DFT results

## TbNiBi in F-43m, neutral Ni vacancy, Ni-rich
DFT (r2SCAN) results
formation energy: 0.27 eV

## Sn2Nb2O7(010) surface in Cmc2_1
DFT (r2SCAN) results
remark: the crystal distorts in a learned potential
semilocal electron affinity: 4.24 eV
semilocal ionisation energy: 5.98 eV